Simulation summary

Compound; Symmetry; Functional; Cell volume per atom [A^3/atom]
Mg3Ga2Al; Ibam; PET-OMat-S (machine-learned potential); 20.3
TiPd5Cu2; I4/mmm; PET-MAD-S 1.6 (machine-learned potential); 14.1